First-principles data

NbV2O6 (space group P1) by r2SCAN+U -> hole mass (at 11° from the normal to the bc plane) 12 m_e, hole mass (at 6° from the normal to the ab plane) 36 m_e, hole mass (at 7° from b) 47 m_e
Ca3IrGa3 (space group C2/m) by r2SCAN -> reflectance (450 nm) 50 %, reflectance (550 nm) 52 %, reflectance (633 nm) 50 %, reflectance (650 nm) 51 %
Ti3Ir4In (space group P4/mmm) by r2SCAN -> volume 15.3 Å³/atom
monoclinic CaPbSiO5 (space group C2/c, No. 15) by r2SCAN -> electron effective mass 0.56 m_e
tetragonal Sc5SbAs4 (space group I4/m, No. 87) by HSE06 -> theoretical band gap with spin-orbit coupling 0.00 eV
tetragonal CrGa3 (space group P4_2/mnm, No. 136) by r2SCAN -> volume 16.7 Å³/atom
tetragonal Y2RuPtC (space group P4/mmm, No. 123) by r2SCAN -> sizes of spin moments (with spin-orbit coupling, Ru) 0.16 μB
perovskite CsCaCl3 by r2SCAN+rVV10 shifted to the HSE06 gap -> refractive index at long wavelengths 1.66, electronic permittivity 2.76, refractive index at 589 nm 1.68, Abbe number 47, onset of direct absorption at 1 per μm 7.08 eV, theoretical onset above band gap 0.23 eV [experiment: refractive index = 1.603 (at 589 nm)]